DFT results

Compound	System	Method	Length of the new Si-C bond in the product [Å]	Length of the new F-C bond in the product [Å]
otherwise H-saturated 4H-SiC(000-1)	reaction SiF4(g) → SiF3* + F* (dissociative adsorption) at two neighbouring top atoms (bare C and bare C), 0.98 nm² supercell	r²SCAN+rVV10	1.82	1.46